Simulation summary

iPrOH adsorbed on bare Ir(111), coverage 0.98 × 10¹⁴ cm⁻², molecular state; r2SCAN+rVV10 (remark: this method missed its lab check); binding energy to the surface (negative if bound) -1.03 eV
isolated Pb⁰–Bi⁰ atom pair, lowest state found, classical two-body scattering using the repulsive portion of V(R), COM collision energy; scalar-relativistic PBE0 (remark: not checked against measurements); momentum transfer cross-section σmt at a collision energy of 100 eV 6.44 Å²; momentum transfer cross-section σmt at a collision energy of 300 eV 4.33 Å²; momentum transfer cross-section σmt at a collision energy of 1000 eV 2.58 Å²; momentum transfer cross-section σmt at a collision energy of 3000 eV 1.48 Å²
amorphous HfO2 with 6.7 OH groups/nm², surface Hf atom (bonded to 6 O, and to N of the adsorbate; 1.4 Å below the adsorbate-free surface's top heavy atom) beside intact adsorbed Zr(NMe2)4, 0.84 nm⁻² coverage; r2SCAN ΔSCF on r2SCAN+rVV10 geometries (remark: its lab check passed, but had no case like this; one small patch, and a learned potential made the glass; at best metastable, as a reacted form is lower; a bond of the surface opens; less sure for a transition metal in a compound); Hf 4f7/2 chemical shift referenced to the substrate's own Hf 4f7/2 line 0.55 eV; Hf 4f7/2 BE shift from the substrate line (initial-state part only) 0.43 eV; final-state term of ΔEB(Hf 4f7/2) relative to the substrate peak 0.12 eV
the gas-phase dissociative ionization e⁻ + aniline → C6H6N (SMILES [NH]c1ccccc1) + H⁺ + 2 e⁻; CCSD(T)//ωB97X-D3(BJ); reaction threshold energy from thermochemistry at 0 K 17.48 eV
polar orthorhombic (Pca21) HfO2 with Ta on 6.25% of the cation sites and N on 3.12% of the anion sites, stress-free, one quasi-random Hf30Ta2O62N2 cell, single domain, axis 1 the long one and 3 along the polarization as counted from fluorite; DFT-r2SCAN (remark: not checked against measurements); piezoelectric coefficient e33 -1.26 C m⁻²; piezoelectric coefficient e31 -2.16 C m⁻²; piezoelectric coefficient e32 -1.60 C m⁻²; piezoelectric coefficient e15 -0.38 C m⁻²; piezoelectric coefficient e24 0.69 C m⁻²
combined attack of HF and H3O⁺ on a GeF3-OGe(OH)3 cluster representing GeO2 with Ge–O bond rupture in aqueous medium, extra explicit H2O: 3, etchant: 1 mol/L, preassociated, mechanism: associative; ωB97M-V/C-PCM//B3LYP-D4 (remark: this method missed its lab check); Gibbs free energy barrier at 25 °C (largest rise from the reactants or any preceding minimum) 56.7 kJ mol⁻¹; base-10 logarithm of the per-bond Eyring rate in s⁻¹ at 25 °C and a pre-associated etchant concentration of 1 mol L⁻¹ 2.9
gas-phase dissociation GeMe3(NCO) → GeMe2(NCO) + CH3; r2SCAN-D4//ωB97X-D3(BJ) (remark: not checked against measurements); ΔE_diss(0 K) 3.13 eV
brookite TiO2 with 2 Ga for Ti and 1 O vacancy in 8 formula units, lowest arrangement found, stress-free; r2SCAN+rVV10 (remark: this method missed its lab check; these methods wrongly put other TiO2 phases below rutile; the brookite cell's phonons weren't tested); relative phase energy E − E(rutile) -12.3 meV per formula unit